Relaxed structures from a DFT study of the reaction O-H* + VO(OiPr)3 → O-VO(OiPr)2* + iPrOH (first ligand exchange) on hydroxylated α-Al2O3(0001), with 15.3 bridging OH per nm²

They can include metastable forms and reference structures, such as a clean host or a free molecule. Learned potentials proposed many of the starting structures, and made any amorphous part.

A slab (Al49C6H34O87V), relaxed in r2SCAN+rVV10 with the first 35 atoms held:
177
Lattice="12.5758 0 0 -6.2879 10.891 0 0 0 25" pbc="T T F"
Al 0.001 0 6
Al 8.085 1.556 6
Al 3.594 3.112 6
Al -0.897 4.668 6
Al 7.187 6.224 6
Al 2.696 7.78 6
Al -1.796 9.335 6
O 11.002 0.59 6.137
O 1.299 1.069 6.137
O 3.871 1.453 6.137
O 6.511 2.146 6.137
O 9.383 2.625 6.137
O -0.621 3.009 6.137
O 2.019 3.702 6.137
O 4.892 4.181 6.137
O 7.464 4.565 6.137
O -2.472 5.258 6.137
O 0.401 5.737 6.137
O 2.972 6.121 6.137
O 5.612 6.814 6.137
O -4.091 7.293 6.137
O -1.519 7.677 6.137
O 1.121 8.369 6.137
O 3.994 8.848 6.137
O 6.565 9.233 6.137
O -3.37 9.925 6.137
O -0.498 10.404 6.137
O 2.074 10.789 6.137
Al 5.391 1.038 7.002
Al 0.899 2.594 7.002
Al 8.984 4.149 7.002
Al 4.492 5.705 7.002
Al 0.001 7.261 7.002
Al -4.491 8.817 7.002
Al 3.594 10.373 7.002
Al 2.696 0.519 7.279
Al 10.78 2.075 7.281
Al 6.289 3.631 7.28
Al 1.797 5.187 7.28
Al -2.694 6.743 7.281
Al 5.391 8.299 7.282
Al 0.899 9.855 7.28
O 4.276 0.065 8.278
O 6.791 0.56 8.278
O 9.598 0.933 8.28
O -0.216 1.622 8.28
O 2.298 2.115 8.276
O 5.108 2.489 8.277
O 7.869 3.177 8.281
O 10.382 3.671 8.277
O 0.616 4.047 8.28
O 3.376 4.735 8.284
O 5.89 5.227 8.276
O 8.7 5.6 8.278
O -1.111 6.287 8.281
O 1.4 6.783 8.278
O 4.204 7.153 8.284
O 6.969 7.845 8.278
O -3.094 8.34 8.274
O -0.281 8.712 8.278
O 2.478 9.402 8.279
O 4.992 9.895 8.278
O -4.775 10.269 8.278
Al 3.597 3.108 9.147
Al 2.692 7.783 9.147
Al -1.795 9.333 9.149
Al 0.002 -0.001 9.153
Al 8.088 1.555 9.154
Al -0.898 4.665 9.151
Al 7.186 6.222 9.151
Al 5.392 1.036 9.61
Al 0.896 2.592 9.609
Al 8.982 4.15 9.611
Al 4.488 5.707 9.615
Al -0.001 7.266 9.611
Al -4.495 8.819 9.609
Al 3.594 10.376 9.613
O -1.532 7.896 10.447
O 8.363 0.12 10.467
O 11.188 0.482 10.47
O 1.113 0.966 10.464
O 3.874 1.677 10.459
O 6.698 2.033 10.469
O 9.2 2.522 10.469
O -0.62 3.238 10.461
O 2.207 3.583 10.461
O 4.71 4.075 10.463
O 7.464 4.788 10.463
O -2.284 5.146 10.464
O 0.226 5.645 10.481
O 2.951 6.339 10.483
O 5.8 6.701 10.461
O 8.297 7.188 10.46
O 1.313 8.255 10.471
O 3.812 8.741 10.458
O 6.565 9.459 10.463
O -3.188 9.815 10.464
O -0.685 10.298 10.461
Al 2.697 0.52 11.381
Al 10.785 2.08 11.39
Al 6.295 3.63 11.387
Al 1.802 5.157 11.387
Al -2.703 6.743 11.376
Al 5.403 8.3 11.397
Al 0.897 9.852 11.392
Al 12.555 0.022 11.729
Al 8.068 1.574 11.728
Al 3.582 3.131 11.716
Al -0.915 4.697 11.724
Al 7.163 6.244 11.722
Al 2.705 7.804 11.708
Al -1.822 9.358 11.718
O 4.24 7.324 12.529
O -0.278 8.878 12.519
O 6.939 0.443 12.607
H 4.828 0.599 12.638
O 9.61 1.107 12.575
O -0.414 1.551 12.629
O 2.45 2.003 12.599
H 0.344 2.16 12.638
O 5.116 2.656 12.57
O 7.664 3.097 12.63
O -2.033 3.566 12.616
O 0.629 4.243 12.558
O 3.171 4.659 12.609
O 6.04 5.111 12.606
H 3.91 5.291 12.639
O 8.707 5.767 12.563
O -1.321 6.23 12.615
H -0.62 6.899 12.557
O 6.777 7.769 12.623
O -2.944 8.226 12.607
H 7.533 8.379 12.647
O 2.277 9.312 12.633
O 5.137 9.785 12.604
O -4.763 10.44 12.564
O -2.218 10.882 12.623
H 8.414 3.715 12.654
O 1.591 6.724 12.748
H 3.033 9.923 12.672
H 7.298 0.136 13.442
H 2.844 1.706 13.422
H -1.628 3.285 13.441
H 6.426 4.839 13.442
H -2.554 7.948 13.44
H 9.768 1.38 13.478
H 5.292 2.915 13.474
H 0.789 4.446 13.487
H 8.875 6.032 13.467
H 4.33 7.442 13.477
H -0.088 8.854 13.465
H 5.473 9.485 13.451
H -4.592 10.678 13.475
V 1.576 6.845 14.485
H 2.974 3.54 14.909
H -0.733 10.474 14.88
O 3.016 7.181 15.079
O 0.456 8.127 15.052
H 1.46 2.664 15.179
O 1.057 5.301 15.184
H 1.599 9.76 15.525
C 2.233 3.269 15.662
C 0.72 9.232 15.924
C -0.495 10.144 15.893
C 1.621 4.525 16.25
H -1.365 9.615 16.29
H 2.705 2.675 16.448
H 5.97 0.136 16.511
H 2.405 5.13 16.721
H -0.275 3.656 16.773
C 0.518 4.236 17.249
H 1.901 8.076 17.31
C 1.025 8.725 17.321
H 0.087 5.164 17.629
H 0.169 8.167 17.706
H 1.225 9.561 17.994
H 0.91 3.663 18.091

A slab (Al49C6H34O87V), relaxed in r2SCAN+rVV10 with the first 35 atoms held:
177
Lattice="12.5758 0 0 -6.2879 10.891 0 0 0 25" pbc="T T F"
Al 0.001 0 6
Al 8.085 1.556 6
Al 3.594 3.112 6
Al -0.897 4.668 6
Al 7.187 6.224 6
Al 2.696 7.78 6
Al -1.796 9.335 6
O 11.002 0.59 6.137
O 1.299 1.069 6.137
O 3.871 1.453 6.137
O 6.511 2.146 6.137
O 9.383 2.625 6.137
O -0.621 3.009 6.137
O 2.019 3.702 6.137
O 4.892 4.181 6.137
O 7.464 4.565 6.137
O -2.472 5.258 6.137
O 0.401 5.737 6.137
O 2.972 6.121 6.137
O 5.612 6.814 6.137
O -4.091 7.293 6.137
O -1.519 7.677 6.137
O 1.121 8.369 6.137
O 3.994 8.848 6.137
O 6.565 9.233 6.137
O -3.37 9.925 6.137
O -0.498 10.404 6.137
O 2.074 10.788 6.137
Al 5.39 1.038 7.002
Al 0.899 2.594 7.002
Al 8.984 4.149 7.002
Al 4.492 5.705 7.002
Al 0.001 7.261 7.002
Al -4.49 8.817 7.002
Al 3.594 10.373 7.002
Al 2.695 0.52 7.28
Al 10.78 2.074 7.28
Al 6.289 3.631 7.281
Al 1.798 5.187 7.281
Al -2.694 6.743 7.281
Al 5.39 8.299 7.281
Al 0.899 9.855 7.282
O 4.274 0.067 8.279
O 6.789 0.56 8.278
O 9.597 0.934 8.278
O -0.215 1.621 8.28
O 2.299 2.115 8.279
O 5.107 2.489 8.28
O 7.869 3.178 8.281
O 10.383 3.67 8.276
O 0.616 4.044 8.278
O 3.378 4.733 8.281
O 5.89 5.227 8.276
O 8.7 5.603 8.281
O -1.116 6.29 8.284
O 1.398 6.782 8.276
O 4.208 7.156 8.279
O 6.973 7.843 8.281
O -3.092 8.339 8.278
O -0.287 8.709 8.284
O 2.478 9.402 8.279
O 4.991 9.895 8.275
O -4.772 10.268 8.279
Al -0.894 4.664 9.148
Al -1.799 9.339 9.147
Al -6.288 10.889 9.15
Al 8.086 1.555 9.153
Al 3.596 3.111 9.154
Al 7.186 6.221 9.15
Al 2.694 7.778 9.15
Al 5.39 1.041 9.613
Al 0.9 2.591 9.612
Al 8.979 4.148 9.608
Al 4.49 5.706 9.611
Al -0.004 7.263 9.616
Al -4.492 8.822 9.611
Al 3.59 10.375 9.61
O 6.553 9.452 10.449
O 8.362 0.125 10.463
O 11.185 0.48 10.466
O 1.113 0.961 10.464
O 3.872 1.676 10.467
O 6.696 2.038 10.47
O 9.198 2.522 10.466
O -0.618 3.232 10.463
O 2.206 3.59 10.469
O 4.708 4.078 10.468
O 7.463 4.794 10.459
O -2.285 5.135 10.462
O 0.218 5.63 10.463
O 2.973 6.344 10.463
O 5.8 6.702 10.464
O 8.31 7.203 10.48
O -1.541 7.895 10.482
O 1.309 8.257 10.461
O 3.806 8.744 10.461
O -3.178 9.81 10.473
O -0.679 10.298 10.457
Al 2.696 0.518 11.393
Al 10.781 2.075 11.383
Al 6.293 3.636 11.39
Al 1.803 5.186 11.389
Al -2.69 6.711 11.382
Al 5.382 8.298 11.377
Al 0.912 9.856 11.396
Al 12.553 0.021 11.72
Al 8.064 1.578 11.728
Al 3.576 3.131 11.727
Al -0.91 4.686 11.717
Al 7.17 6.252 11.722
Al 2.672 7.801 11.721
Al -1.787 9.36 11.71
O -0.249 8.88 12.524
O -4.766 10.432 12.525
O 6.934 0.45 12.603
O 9.609 1.106 12.565
O -0.42 1.546 12.625
O 2.443 2.001 12.601
H 0.341 2.153 12.637
O 5.118 2.663 12.574
O 7.669 3.106 12.628
O -2.036 3.56 12.616
H 8.424 3.718 12.646
O 0.624 4.215 12.574
O 3.173 4.654 12.631
O 6.05 5.122 12.614
O 8.714 5.798 12.554
O -1.322 6.219 12.599
O 1.548 6.669 12.606
H -0.582 6.849 12.633
O 4.216 7.322 12.563
O 6.763 7.783 12.615
H 7.468 8.448 12.563
O 2.286 9.325 12.623
O 5.141 9.781 12.607
H 3.042 9.935 12.647
O -2.212 10.871 12.631
H 4.832 0.592 12.666
H 3.923 5.273 12.653
O -2.894 8.283 12.76
H 7.271 0.148 13.449
H 2.786 1.704 13.447
H -1.62 3.242 13.421
H 6.452 4.843 13.441
H 1.929 6.398 13.444
H 5.525 9.503 13.443
H 9.77 1.352 13.475
H 5.277 2.934 13.478
H 0.793 4.481 13.477
H 8.869 6.021 13.481
H 4.385 7.583 13.468
H -0.157 8.986 13.473
H -4.568 10.391 13.466
V -2.879 8.374 14.499
H 1.01 1.056 14.845
H -1.476 5.105 14.815
O -3.439 6.821 15.146
O -1.422 8.7 15.06
O -3.967 9.673 15.087
H 3.438 0.49 15.254
C 1.389 0.842 15.847
C -1.543 5.469 15.84
C -3.648 10.87 15.811
H -0.859 6.314 15.943
H 8.942 5.04 16.064
C -2.964 5.906 16.142
H 1.605 1.791 16.342
H 0.603 0.331 16.408
H -1.242 4.683 16.536
H -2.244 9.92 17.145
C -3.148 10.527 17.202
C -3.109 6.538 17.513
H -2.442 7.4 17.595
H 8.442 6.87 17.68
H -3.916 9.976 17.749
H 3.371 0.549 17.754
H -2.842 5.821 18.291

A slab (Al49C6H34O87V), relaxed in r2SCAN+rVV10 with the first 35 atoms held:
177
Lattice="12.5758 0 0 -6.2879 10.891 0 0 0 25" pbc="T T F"
Al 0.001 0 6
Al 8.085 1.556 6
Al 3.594 3.112 6
Al -0.897 4.668 6
Al 7.187 6.224 6
Al 2.696 7.78 6
Al -1.796 9.335 6
O 11.002 0.59 6.137
O 1.299 1.069 6.137
O 3.871 1.453 6.137
O 6.511 2.146 6.137
O 9.383 2.625 6.137
O -0.621 3.009 6.137
O 2.019 3.702 6.137
O 4.892 4.181 6.137
O 7.464 4.565 6.137
O -2.472 5.258 6.137
O 0.401 5.737 6.137
O 2.972 6.121 6.137
O 5.612 6.814 6.137
O -4.091 7.293 6.137
O -1.519 7.677 6.137
O 1.121 8.369 6.137
O 3.994 8.848 6.137
O 6.565 9.233 6.137
O -3.37 9.925 6.137
O -0.498 10.404 6.137
O 2.074 10.789 6.137
Al 5.391 1.038 7.002
Al 0.899 2.594 7.002
Al 8.984 4.149 7.002
Al 4.492 5.705 7.002
Al 0.001 7.261 7.002
Al -4.491 8.817 7.002
Al 3.594 10.373 7.002
Al 2.695 0.517 7.281
Al 10.78 2.074 7.282
Al 6.291 3.63 7.28
Al 1.796 5.189 7.281
Al -2.693 6.743 7.279
Al 5.389 8.298 7.282
Al 0.9 9.855 7.281
O 4.274 0.07 8.283
O 6.787 0.561 8.279
O 9.599 0.933 8.279
O -0.215 1.62 8.281
O 2.296 2.118 8.289
O 5.105 2.49 8.283
O 7.87 3.175 8.28
O 10.385 3.669 8.279
O 0.617 4.042 8.285
O 3.376 4.73 8.28
O 5.888 5.22 8.278
O 8.701 5.598 8.276
O -1.116 6.291 8.276
O 1.401 6.782 8.276
O 4.205 7.152 8.278
O 6.974 7.843 8.276
O -3.091 8.341 8.275
O -0.285 8.715 8.275
O 2.479 9.403 8.275
O 4.993 9.894 8.275
O -4.774 10.269 8.279
Al 3.596 3.115 9.142
Al 7.189 6.219 9.145
Al 8.088 1.553 9.153
Al -0.899 4.671 9.154
Al 2.694 7.782 9.158
Al -1.794 9.335 9.151
Al 6.287 10.888 9.151
Al 5.391 1.04 9.614
Al 0.895 2.593 9.613
Al 8.986 4.146 9.613
Al 4.492 5.707 9.61
Al 0 7.272 9.608
Al -4.491 8.811 9.608
Al 3.588 10.367 9.611
O 0.199 5.634 10.448
O 5.809 6.702 10.445
O 8.36 0.125 10.461
O 11.182 0.468 10.469
O 1.103 0.96 10.472
O 3.857 1.679 10.471
O 6.692 2.04 10.47
O 9.201 2.52 10.471
O -0.614 3.216 10.477
O 2.203 3.614 10.499
O 4.692 4.072 10.479
O 7.467 4.785 10.458
O -2.281 5.133 10.469
O 2.973 6.322 10.469
O 8.318 7.181 10.457
O -1.516 7.906 10.461
O 1.314 8.261 10.452
O 3.807 8.734 10.452
O 6.561 9.445 10.456
O -3.187 9.811 10.464
O -0.685 10.304 10.469
Al 2.681 0.505 11.38
Al 10.784 2.06 11.394
Al 6.295 3.642 11.398
Al 1.76 5.235 11.374
Al -2.671 6.737 11.386
Al 5.39 8.273 11.39
Al 0.911 9.847 11.386
Al 8.063 1.581 11.724
Al 3.589 3.12 11.699
Al -0.906 4.671 11.734
Al 7.203 6.243 11.709
Al 2.71 7.797 11.744
Al -1.815 9.363 11.724
Al 6.241 10.847 11.725
O 6.02 5.15 12.527
O 1.534 6.69 12.539
O 4.044 0.001 12.621
O 6.94 0.447 12.613
O 9.602 1.104 12.575
O 2.371 2.035 12.575
O 5.104 2.664 12.581
O 7.646 3.098 12.632
O -2.006 3.532 12.63
O 0.648 4.325 12.624
O 8.731 5.753 12.559
O -1.306 6.206 12.612
H 4.497 6.417 12.604
H -0.544 6.81 12.634
O 4.248 7.353 12.596
O 6.8 7.763 12.602
O -2.933 8.224 12.612
H 7.552 8.377 12.613
O -0.277 8.892 12.57
O 2.28 9.323 12.615
O 5.103 9.737 12.58
O -4.768 10.428 12.551
H 4.798 0.613 12.653
O -0.435 1.467 12.656
H 0.421 1.912 12.663
H 1.027 3.445 12.715
H 8.375 3.739 12.681
O 3.184 4.608 12.749
H 3.038 9.93 12.654
H 7.345 0.153 13.432
H -2.537 7.939 13.439
H 5.332 9.363 13.433
H 9.755 1.385 13.478
H 2.642 1.848 13.482
H 5.396 2.764 13.487
H -1.594 3.277 13.459
H 6.061 4.972 13.471
H 8.885 5.987 13.473
H 1.642 6.489 13.476
H -0.099 9.134 13.478
H -4.555 10.556 13.473
V 3.254 4.619 14.49
H 6.794 6.757 14.801
H 0.116 2.235 14.987
O 4.923 4.878 15.054
O 2.36 5.785 15.103
O 2.691 3.074 15.168
H 0.198 3.982 15.297
H 7.448 5.325 15.645
C 0.342 2.995 15.74
C 6.795 6.198 15.74
H 1.869 0.698 16.011
C 5.388 5.753 16.093
H 4.72 6.623 16.112
C 1.766 2.836 16.24
H 7.192 6.841 16.528
H -0.356 2.877 16.572
C 2.048 1.449 16.785
H 1.963 3.584 17.018
H 3.083 1.365 17.116
H 5.939 4.123 17.386
C 5.312 5.016 17.417
H 1.39 1.231 17.628
H 4.284 4.713 17.628
H 5.655 5.656 18.231
